First-principles data

hybrid DFT (HSE06) gives a Si dangling bond (backed by three Si, a centre of the Pb family) near the interface of SiO2 with incorporated nitrogen on Si(001) (1.0 Å into the Si from interface 1) (remark: one site in one model) a net spin moment (charge state +1) of 0.00 μB, a length of the Si atom's shortest bond, to Si (charge state +1) of 2.312 Å and an intrinsic atomic orbital (IAO) charge of the Si atom (charge state +1) of 0.22 e.

hybrid DFT (HSE06) gives an O vacancy near the interface of SiO2 on 4H-SiC(1-100) (4.6 Å into the amorphous SiO2 from interface 2, at a site bonded to 2 Si) (remark: one site in one model) a net spin moment (charge state +2) of 0.00 μB and a shortest distance across the vacancy, Si-Si (charge state +2) of 7.02 Å.

HSE06-D3(BJ) on r2SCAN+rVV10 geometries predicts that one NO on free-standing 1L h-BN with a ring hexavacancy (6 edge atoms, one H each) (dissociated and chemisorbed) (remark: bonds of the sheet break open; the molecule pulls one of the sheet's atoms from its place; one such state, which may not be the lowest) has a net spin moment of 1 μB and a calculated gap between the filled and empty levels at Γ (in a periodic sheet of 72 atoms) of 3.30 eV.

hybrid DFT (HSE06) gives an O vacancy near the interface of amorphous SiO2 on amorphous InGaZnO4 (model 2) (0.5 Å into the amorphous InGaZnO4 from interface 1, at a site bonded to 1 In + 1 Si + 1 Zn) (remark: one site in one model) a net spin moment (charge state +1) of 1 μB, a shortest distance across the vacancy, Zn-In (charge state +1) of 3.37 Å and a largest Hirshfeld spin of one atom, on In (charge state +1) of 0.31 μB.

HSE06-D3(BJ) on r2SCAN+rVV10 geometries gives one He atom on unsupported defective graphene (single C vacancy) (in its physisorption well) a net spin moment of 2 μB.

hybrid DFT (HSE06) gives Cu adatom on freestanding monolayer 1T-SnS2 (remark: such sites, shapes and spins missed their lab check) a net spin moment (charge -1) of 0.0 μB, a distance from the Cu atom to its nearest neighbour, S (charge -1) of 2.27 Å, a height of the Cu atom above the sheet's outer atomic plane (charge -1) of 0.26 Å and a Bader charge of the Cu atom (charge -1) of 0.42 e.

hybrid DFT (HSE06) predicts that O vacancy with 2 added F atoms near the amorphous Al2O3/amorphous InGaZnO4 interface (2.4 Å into the amorphous InGaZnO4 from interface 1) (remark: one site in one model) has a net spin moment (charge state 0) of 0.00 μB.

hybrid DFT (HSE06) predicts that a V_O complex with 2 N replacing 2 neighboring O, near the a-Al2O3/a-InGaZn4O7 interface (0.2 Å into the amorphous Al2O3 from interface 1) (remark: one site in one model) has a net spin moment (charge state -2) of 0.00 μB.